Simulation summary

B2AsP (space group I-42d, no. 122); HSE06+D3; calculated minimum direct band gap: 2.01 eV; calculated Eg (with SOC): 1.79 eV; theoretical density: 4.35 g cm⁻³; decomposition energy (negative if stable): 3 meV atom⁻¹
LiZnSnSbO6 (space group R3, no. 146); r²SCAN+rVV10; CB to CB+1 separation ΔE at the CBM k-point: 4.39 eV; smallest energy separation to the next band among states near the valence band maximum: 0.00 eV; mh* along the lightest direction: 3.12 mₑ; hole effective mass in the heaviest direction: 4.08 mₑ; splitting between the spin-up and spin-down valence band maxima: 0.00 eV; splitting between the top two valence bands at the VBM: 0.15 eV